Computed values

* Sc2HfN3 [P-3m1], neutral N vacancy: r2SCAN M_tot(with vacancy) − M_tot(pristine) 0.00 Bohr magnetons
* Cs₂CdSe₂ [Ibam, no. 72], neutral cadmium vacancy: r2SCAN+rVV10 M_tot(with vacancy) − M_tot(pristine) 0.00 Bohr magnetons
* KLu2CuS4 [Cmcm], neutral S vacancy: r2SCAN M_tot(with vacancy) − M_tot(pristine) 0.00 Bohr magnetons
* SrLaMgAsO6 [R3], neutral O vacancy: r2SCAN M_tot(with vacancy) − M_tot(pristine) 0.00 Bohr magnetons
* ThHfN₂ [R3̄m, no. 166], neutral nitrogen vacancy: r2SCAN M_tot(with vacancy) − M_tot(pristine) 0.00 Bohr magnetons
* Hf₃Nb₄C₅ [P1̄, no. 2], neutral carbon vacancy: r2SCAN M_tot(with vacancy) − M_tot(pristine) 0.00 Bohr magnetons
* Ba₅PtSe₄ [I4/m, no. 87], neutral selenium vacancy: r2SCAN+rVV10 M_tot(with vacancy) − M_tot(pristine) 0.00 Bohr magnetons
* Ba₂Cu₂HfS₅ [C2/m, no. 12], neutral sulfur vacancy: r2SCAN M_tot(with vacancy) − M_tot(pristine) 0.00 Bohr magnetons
* PbZr₂O₂ [I4/mmm, no. 139], neutral oxygen vacancy: r2SCAN M_tot(with vacancy) − M_tot(pristine) 0.00 Bohr magnetons
* PtSe₄ [P2₁/c, no. 14], neutral selenium vacancy: r2SCAN+D4 M_tot(with vacancy) − M_tot(pristine) 0.00 Bohr magnetons
* KBa₂BiI₂ [P3̄m1, no. 164], neutral iodine vacancy: r2SCAN+rVV10 M_tot(with vacancy) − M_tot(pristine) 1 Bohr magnetons
* ScTi₂Ni₄Pd₅ [P4/mmm, no. 123], neutral titanium vacancy: r2SCAN M_tot(with vacancy) − M_tot(pristine) 2.18 Bohr magnetons
* Ta₂Nb₂Ni₂Pt₃ [Cmmm, no. 65], neutral nickel vacancy: r2SCAN M_tot(with vacancy) − M_tot(pristine) 0.00 Bohr magnetons
* In3GaGe10N16 [P1], neutral In vacancy: r2SCAN M_tot(with vacancy) − M_tot(pristine) 1 Bohr magnetons
* VNiPt2 [I4/mmm], neutral Pt vacancy: r2SCAN M_tot(with vacancy) − M_tot(pristine) 0.00 Bohr magnetons
* Nd2AlN3 [C2/c], neutral N vacancy: r2SCAN (remark: 4f moments left out) M_tot(with vacancy) − M_tot(pristine) 0.00 Bohr magnetons
* NaCu₃Ru₄O₁₂ [Im3̄, no. 204], neutral oxygen vacancy: r2SCAN M_tot(with vacancy) − M_tot(pristine) 0.00 Bohr magnetons
* Ni₁₃MnO₁₄ [P1̄, no. 2], neutral nickel vacancy: r2SCAN+U M_tot(with vacancy) − M_tot(pristine) 0.00 Bohr magnetons
* Mg₅Zn₂As₂Te₄ [P3̄m1, no. 164], neutral tellurium vacancy: r2SCAN+rVV10 M_tot(with vacancy) − M_tot(pristine) 0.00 Bohr magnetons
* pyrochlore Tb₂Ge₂O₇, neutral oxygen vacancy: r2SCAN (remark: 4f moments left out) M_tot(with vacancy) − M_tot(pristine) 0.00 Bohr magnetons
* Th₂MoO₅ [I4/m, no. 87], neutral oxygen vacancy: r2SCAN M_tot(with vacancy) − M_tot(pristine) 0.00 Bohr magnetons
* MnRu₂Ga₃ [P3̄m1, no. 164], neutral manganese vacancy: r2SCAN M_tot(with vacancy) − M_tot(pristine) -3.24 Bohr magnetons
* Pb₇SnTe₈ [P1̄, no. 2], neutral lead vacancy: r2SCAN+rVV10 M_tot(with vacancy) − M_tot(pristine) 0.00 Bohr magnetons
* NaBiS2 [Fdd2], neutral Bi vacancy: r2SCAN M_tot(with vacancy) − M_tot(pristine) 1 Bohr magnetons
* Ba₃Ru₂O₇ [I4/mmm, no. 139], neutral oxygen vacancy: r2SCAN M_tot(with vacancy) − M_tot(pristine) 1.28 Bohr magnetons
* NaLiSc₂Hf₄S₁₂ [Cm, no. 8], neutral sulfur vacancy: r2SCAN M_tot(with vacancy) − M_tot(pristine) 0.00 Bohr magnetons
* Cd₆Te₅S [P31m, no. 157], neutral cadmium vacancy: r2SCAN+rVV10 M_tot(with vacancy) − M_tot(pristine) 0.00 Bohr magnetons
* ScSbSe3 [R3m], neutral Sc vacancy: r2SCAN+rVV10 M_tot(with vacancy) − M_tot(pristine) 0.72 Bohr magnetons
* LaY5W4Sb2O24 [P2], neutral W vacancy: PBEsol M_tot(with vacancy) − M_tot(pristine) 0.00 Bohr magnetons
* GeAs₂O₇ [P2₁, no. 4], neutral oxygen vacancy: r2SCAN M_tot(with vacancy) − M_tot(pristine) 0.00 Bohr magnetons
* MnRu₃Ga₄ [R3̄m, no. 166], neutral manganese vacancy: r2SCAN M_tot(with vacancy) − M_tot(pristine) -3.68 Bohr magnetons
* Ag₄HgGe₂S₇ [Cc, no. 9], neutral silver vacancy: r2SCAN M_tot(with vacancy) − M_tot(pristine) 0.00 Bohr magnetons